Calculated properties

According to r2SCAN, nickel monosilicide in Pnma (MnP-type, b < a < c, uniaxial tension along [101], all other stress components relaxed) has a transverse strain (perpendicular to the load and to [010], at 1% tensile strain) of 0.4 %, a transverse strain (perpendicular to the load and to [010], at 2.5% tensile strain) of 0.9 %, a transverse strain (perpendicular to the load and to [010], at 3.1% tensile strain) of 1.1 % and a transverse strain (perpendicular to the load and to [010], at 3.8% tensile strain) of 1.4 %. At the LAK level, La3Pd4Zn4 in Immm (r2SCAN structure, axes a < b < c) shows a mean Fermi velocity of 4.91 ×10⁵ m/s. At the rev-vdW-DF2 with HSE06 band edges level, Er on Si's site in 3C-SiC in F-43m (with the pure elements as reservoirs) (remark: not converged with the cell's size; the guest's 4f shell is frozen; not checked against measurements) shows a formation energy with Fermi level in mid gap of 4.24 eV and a most stable charge with Fermi level in mid gap of -1 e. At the r2SCAN+rVV10 level, the reaction Y(py)* + 3 F* → Y vacancy + YF3(py)(g) (py = pyridine) at a top Y atom (originally bonded to 8 F) on YF3 (010) (1.66 nm² supercell) (remark: not checked against measurements) shows a desorption energy of the etch product of 6.24 eV. At the HSE06 level, a C-on-Al substitution neighboring an O interstitial (C_Al–O_i) in sapphire (aluminum(III) oxide) (charge 0, spin 1/2, about C1 symmetry, nucleus: O with 1 C at 1.20 Å, part of the defect, 1.84 Å from the atom with the most spin) (remark: this charge is never the stable one) shows a principal ¹⁷O hyperfine value (smallest in size) of -87.3 MHz, a principal ¹⁷O hyperfine value (middle in size) of -89.8 MHz, a principal ¹⁷O hyperfine value (largest in size) of -229 MHz and a core-polarization part of the isotropic ¹⁷O hyperfine coupling of 35.1 MHz. According to rev-vdW-DF2, the reaction Ni(CH3CH(CH2)CH3)(tmeda)Cl* → Ni(tmeda)Cl* + CH3CH(CH2)CH3* on Al/Ni-terminated NiAl(110) (tmeda: tetramethylethylenediamine) (remark: this method puts whole depositions too far uphill) has a reaction energy (each species adsorbed separately) of -0.83 eV. At the collision theory for hard spheres 5 Å across level, Ru(C6H6) + HCl → RuH(C6H6)Cl (gas phase, oxidative addition) (remark: not checked against measurements; no saddle was found, and the real rate may be far lower; needs a change of spin, so may be far slower; may be far slower at low pressure) shows a log10 of an upper bound on the rate constant in cm³ molecule⁻¹ s⁻¹ (100 °C, triplet path, high-pressure limit) of -9.4, a log10 of an upper bound on the rate constant in cm³ molecule⁻¹ s⁻¹ (200 °C, triplet path, high-pressure limit) of -9.3, a log10 of an upper bound on the rate constant in cm³ molecule⁻¹ s⁻¹ (300 °C, triplet path, high-pressure limit) of -9.3 and a log10 of an upper bound on the rate constant in cm³ molecule⁻¹ s⁻¹ (400 °C, triplet path, high-pressure limit) of -9.3. According to r2SCAN+rVV10, single Ni atom on freestanding monolayer 1H-WSe2 with one W and three adjacent Se atoms removed from the upper face (remark: this method missed its lab check) has a binding energy (at its deepest site, against the free atom, positive if bound) of 5.02 eV, an energy relative to bulk Ni (at its deepest site) of -0.17 eV and an energy relative to an adatom on the pristine sheet (at its deepest site) of -2.42 eV.